DFT results

electron capture by gaseous Zr(SH)4 with loss of SH and rearrangement of the resulting Zr(SH)3⁻ ion was studied in ωB97M-V//ωB97X-D3(BJ) (remark: not checked against measurements), where its thermodynamic threshold (T = 0 K) equals 0.47 eV.